Calculated properties

Within DFT (r2SCAN), the (0001) surface of Nb6Mn6Zn2GeSi3 [P-6] is found to have a surface energy γ of 2.2 J/m2.
Within r2SCAN+rVV10, CmSI [#59] is found to have a ρ_calc of 6.30 g/cc, an E_hull (compound itself excluded from the hull) of 34 meV per atom and a cohesive energy Ec of 4.82 eV/atom.